Computed values

ZrSiO₄ glass, reaction Si-O + NH3 → Si-NH2 + H-O of one molecule with one Si-O bond, at a representative 1.64 Å Si–O bond, with the attacked Si coordinated by 4 O, and the leaving O by 1 Si and 2 Zr at 113° and 132° to that bond | transition-state theory on r2SCAN+rVV10 (remark: not checked against measurements; a learned potential made the glass; other bonds change too; may be several orders of magnitude too high; the search is unsure in glasses with a metal; rough, as the saddle's unstable mode wasn't resolved; no tunnelling or back reaction) | log₁₀ of the pseudo-first-order rate constant per bond in s⁻¹, in equilibrium with gas at 1 bar and 25 °C: -41.2
amorphous SnO2, reaction Sn-O + NH3 → Sn-NH2 + H-O of one molecule with one Sn-O bond, at one 2.01 Å bond picked for a low transition state, with the attacked Sn bonded to 6 O, and the leaving O to 3 Sn at angles of 132° and 138° to the bond | transition-state theory on r2SCAN+rVV10 (remark: not checked against measurements; a learned potential made the glass; other bonds change too; the search is unsure in glasses with a metal; the attacked bond doesn't fully break; no tunnelling or back reaction) | log₁₀ of the pseudo-first-order rate constant per bond in s⁻¹, in equilibrium with gas at 1 bar and 400 °C: 3.8 | log₁₀ of the pseudo-first-order rate constant per bond in s⁻¹, in equilibrium with gas at 1 bar and 900 °C: 4.0
HfSiO₄ glass, reaction Si-O + CH3OH → Si-OCH3 + H-O of one molecule with one Si-O bond, for one 1.6 Å Si–O bond chosen for a low-energy transition state, attacked Si bonded to 4 O, leaving O bonded to 1 Si and 1 Hf with a bond angle of 151° | transition-state theory on r2SCAN+rVV10 (remark: not checked against measurements; a learned potential made the glass; other bonds change too; the search is unsure in glasses with a metal; the attacked bond doesn't fully break; no tunnelling or back reaction) | log₁₀ of the pseudo-first-order rate constant per bond in s⁻¹, in equilibrium with gas at 1 bar and 400 °C: 1.6 | log₁₀ of the pseudo-first-order rate constant per bond in s⁻¹, in equilibrium with gas at 1 bar and 900 °C: 2.7
a-Si:H (10% H, H₁₂Si₁₀₈ cell), reaction Si-H + NH3 → Si-NH2 + H2 of one molecule with one Si-H bond, one 1.51 Å bond picked to give a low product, attacked Si with 1 H + 3 Si and leaving H with 1 Si | transition-state theory on r2SCAN+rVV10 (remark: not checked against measurements; a learned potential made the glass; some cells of the glass have a lower form; the highest of 2 saddles; no tunnelling or back reaction) | log₁₀ of the pseudo-first-order rate constant per bond in s⁻¹, in equilibrium with gas at 1 bar and 400 °C: -0.3 | log₁₀ of the pseudo-first-order rate constant per bond in s⁻¹, in equilibrium with gas at 1 bar and 900 °C: 2.1
ZnSnO₃ glass, reaction Zn-O + H2O → Zn-OH + H-O of one molecule with one Zn-O bond, at one 1.98 Å bond picked for a low product, with the attacked Zn bonded to 5 O, and the leaving O to 2 Zn and 2 Sn at angles of 94°, 102° and 108° to the bond | transition-state theory on r2SCAN+rVV10 (remark: not checked against measurements; a learned potential made the glass; other bonds change too; may be several orders of magnitude too high; the search is unsure in glasses with a metal; the attacked bond doesn't fully break; no tunnelling or back reaction) | log₁₀ of the pseudo-first-order rate constant per bond in s⁻¹, in equilibrium with gas at 1 bar and 25 °C: -12.3
LaAlO₃ glass, reaction Al-O + H2O → Al-OH + H-O of one molecule with one Al-O bond, one typical site, d(Al–O) = 1.73 Å, ∠Al–O–X = 84°, 118° and 131° to this bond, attacked Al coordination 4 O, leaving O coordination 2 Al + 2 La | transition-state theory on r2SCAN+rVV10 (remark: not checked against measurements; a learned potential made the glass; other bonds change too; may be several orders of magnitude too high; the search is unsure in glasses with a metal; the attacked bond doesn't fully break; no tunnelling or back reaction) | log₁₀ of the pseudo-first-order rate constant per bond in s⁻¹, in equilibrium with gas at 1 bar and 25 °C: -13.6
Y₂O₃ glass, reaction Y-O + H2 → Y-H + H-O of one molecule with one Y-O bond, single reaction site picked for a low TS: breaking bond 2.32 Å, first shell of attacked Y 6 O, first shell of leaving O 3 Y, angles to the bond at leaving atom 96° and 131° | transition-state theory on r2SCAN+rVV10 (remark: not checked against measurements; a learned potential made the glass; other bonds change too; the search is unsure in glasses with a metal; no tunnelling or back reaction) | log₁₀ of the pseudo-first-order rate constant per bond in s⁻¹, in equilibrium with gas at 1 bar and 400 °C: 4.3 | log₁₀ of the pseudo-first-order rate constant per bond in s⁻¹, in equilibrium with gas at 1 bar and 900 °C: 5.2
GeO₂ glass, reaction Ge-O + NH3 → Ge-NH2 + H-O of one molecule with one Ge-O bond, typical single bond of 1.76 Å, target Ge with first-shell O at 1.74, 1.75, 1.76 and 1.77 Å, departing O bonded to 2 Ge, making 126° with the bond | transition-state theory on r2SCAN+rVV10 (remark: not checked against measurements; a learned potential made the glass; other bonds change too; may be several orders of magnitude too high; the highest of 2 saddles; rough, as the saddle's unstable mode wasn't resolved; the attacked bond doesn't fully break; a higher saddle may lie on the way; no tunnelling or back reaction) | log₁₀ of the pseudo-first-order rate constant per bond in s⁻¹, in equilibrium with gas at 1 bar and 25 °C: -17.1